crystal  symmetry  case  method  remark  result
TaFeSi  Pnma  -  DFT-PBEsol  -  density of states within about 0.4 eV of the Fermi level 0.729 states/eV per atom
Ca5InGa2  Fmmm  neutral In_i center, calculated in a cell of 32 atoms  DFT-HSE06  -  density of states within about 0.4 eV of the Fermi level 0.509 states/eV per atom
Ta2W5MoN8  P1  neutral W vacancy (site 2 of 5), 32-atom cell  DFT-HSE06  -  density of states within about 0.4 eV of the Fermi level 0.297 states/eV per atom
Sr3Si5  P31m  Sn substituting for Si (8-fold site), 1 in 15  DFT-r2SCAN  -  density of states within about 0.4 eV of the Fermi level 0.291 states/eV per atom
Ti7CuAl6  P2/m  Mo_Ti center (site 2 of 4), substituted fraction x = 1/14  r²SCAN+SOC  -  density of states within about 0.4 eV of the Fermi level 0.815 states/eV per atom
LaYb3S6  P2_1/m  As_S center (site 1 of 6), substituted fraction x = 1/24  DFT-r2SCAN  doubtful  density of states within about 0.4 eV of the Fermi level 3.997 states/eV per atom
Pd5AuAs  P4/mmm  neutral V_Au center, calculated in a cell of 28 atoms  r²SCAN+SOC  -  density of states within about 0.4 eV of the Fermi level 0.570 states/eV per atom
Cu5ZnO8  F-43m  neutral Zn-on-Cu antisite (4-fold site), 28-atom cell  DFT-PBEsol  -  density of states within about 0.4 eV of the Fermi level 0.620 states/eV per atom; spin polarisation near the Fermi level 21.25 %; net spin moment of the cell 12.58 μB; largest spin moment on one atom 0.773 μB
Ni3Ti-type TiPd3  -  Li_Pd center (site 2 of 2), substituted fraction x = 1/36  DFT-HSE06  -  density of states within about 0.4 eV of the Fermi level 0.321 states/eV per atom
Co3N  P6322  H substituting for N, 1 in 6  DFT-r2SCAN  -  density of states within about 0.4 eV of the Fermi level 0.989 states/eV per atom; spin polarisation near the Fermi level -67.90 %; net spin moment of the cell 25.7 μB; largest spin moment on one atom 1.802 μB
CaPtAs  I4_1md  -  DFT-r2SCAN  -  density of states within about 0.4 eV of the Fermi level 0.381 states/eV per atom
Nb5WC2N4  Imm2  Ti substituting for Nb (site 1 of 3), 1 in 10  DFT-HSE06  -  density of states within about 0.4 eV of the Fermi level 0.309 states/eV per atom